{"compound": "CsCuC2", "space_group": "P4/mmm, No. 123", "method": "GGA-PBEsol", "electron effective mass [m0]": 0.44}
{"compound": "Ba2AuO2Cl", "space_group": "R-3m, No. 166", "method": "GGA-PBEsol", "electron effective mass [m0]": 0.66}
{"compound": "SrCaMgAsSb", "space_group": "Cmc2_1, No. 36", "method": "GGA-PBEsol", "electron effective mass [m0]": 0.28}
{"compound": "MgZnSe2", "space_group": "Cm", "method": "HISS", "electron effective mass [m0]": 0.18}
{"compound": "Ag2CuAsS4", "space_group": "I-4, No. 82", "method": "HSE12", "electron effective mass [m0]": 0.22}
{"compound": "InAl3AsSb3", "space_group": "R3m, No. 160", "method": "MS0", "electron effective mass [m0]": 0.08}
{"compound": "NaBC", "space_group": "P-6m2, No. 187", "method": "r2SCAN meta-GGA", "electron effective mass [m0]": 0.33}
{"compound": "GdSeF", "space_group": "P4/nmm", "method": "r2SCAN+SOC", "electron effective mass [m0]": 0.37}
{"compound": "BaPb2S3", "space_group": "P-3m1", "method": "GLLB-SC", "electron effective mass [m0]": 0.30}
{"compound": "Mg3CdHg2Te6", "space_group": "C2/m, No. 12", "method": "HSE06 hybrid DFT", "electron effective mass [m0]": 0.16}
{"compound": "Ag2Al2TeS3", "space_group": "C2", "method": "DFT-LDA", "electron effective mass [m0]": 0.19}
{"compound": "AlPOS3", "space_group": "P1, No. 1", "method": "HSE06 hybrid DFT", "remark": "doubtful", "electron effective mass [m0]": 0.87}